crystal  space group  case  functional  remark  result
MgSnSi2O6  R3  sheet, 1 layer  HSE06+D3  -  calculated band gap 4.53 eV
copper indium aluminum oxide (Cu₂InAlO₄)  P2/m  N_O defect (next to 1 Al, 1 Cu and 2 In), substituted fraction x = 1/16  r²SCAN  -  net spin moment of the cell 1 μB; largest spin moment on one atom 0.181 μB
Hf₂SnSSe₅  Cm  atomically thin sheet, number of layers: 1  HSE06+D3  -  calculated band gap 1.00 eV
ordered Hf₁.₅Zr₀.₅N  P3̄m1  F_N defect (next to 6 Hf), substituted fraction x = 1/12  GGA-PBEsol  -  substitution energy 0.78 eV
ordered WTe₁.₅Se₁.₅  P1̄  -  HSE  -  calculated band gap 0.00 eV
intermetallic Ca₄Ag₂ZnGa  R3̄m  (112̄0) facet, 12.8 Å thick film  r²SCAN  -  work function 3.08 eV
intermetallic TiNi₂Al₅  P2/m  -  BEEF-vdW  -  density of states within about 0.4 eV of the Fermi level 0.604 states/eV per atom
Mg₃CdAsSe₂I  P1  -  DFT-LDA  doubtful: it includes the strain energy of another functional's geometry  energy of mixing from Cd4AsSe2I and Mg4AsSe2I in the I-4 structure -1.623 meV/atom
KNa₂PO₃S  Cm  neutral S_P defect, 32-atom supercell  HSE  -  mean outward shift of the defect site's first shell of neighbours 0.003 Å; largest shift of a host atom 0.333 Å
GeSi13  Cm  -  AM05  -  calculated widest gap near the Fermi level 0.448 eV; calculated gap between filled and empty levels 0.448 eV
hafnium zirconium nitride (HfZrN)  P2/m  -  PET-OMAD-S (machine-learned potential)  -  elastic Debye temperature 375.1 K
Sc₆Sb₂P  P6̄2m  -  vdW-DF-cx  -  density of states within about 0.4 eV of the Fermi level 1.205 states/eV per atom; shear modulus (Hill average) 56.08 GPa; Young's modulus (Hill average) 138.6 GPa; elastic constant C11 159.4 GPa; elastic constant C12 51.73 GPa; elastic constant C13 55.45 GPa